Simulation summary

PET-OMat-S (machine-learned potential) predicts that MnFePtNi intermetallic (P4mm) has an energy of formation of -0.14 eV per atom.
DFT-LDA gives ordered AlP0.25As0.5Sb0.25 (R3m) a computed smallest direct gap of 0.665 eV.
PW91 gives WTa7 (P2/m) a volume of 18.0 Å³ per atom.
revTPSS predicts that an ultrathin sheet of Hf3SSe5 has an electron affinity of 5.02 eV.
rVV10 gives ordered W0.5Mo0.5Te0.5Se1.5 (P1) (uniaxial strain ∥ [001]: +2%) (remark: doubtful: it relaxed to a cell whose proportions differ from the given one's by over 8%) a mean electron mass of 0.68 electron masses.
GGA-PBEsol gives Cd5S3Se2 (R3m) (+1.5% uniaxial strain along [0001]) a mean electron mass of 0.08 electron masses.
rVV10 gives ordered WSe0.5Te1.5 (P-6m2) (ordered, space group P3m1, 0% unlike pairs) (remark: doubtful: the gap is so narrow that the bands may be inverted) a hole mass (harmonic mean over directions) of 0.606 m_e.
GGA-PBEsol predicts that zincblende Sn0.5Ge0.5 has a shear modulus (Hill average) of 30.74 GPa, a Young's modulus (Hill average) of 77.13 GPa, an elastic constant C11 of 81.81 GPa, an elastic constant C12 of 37.69 GPa and an elastic constant C44 of 38.38 GPa.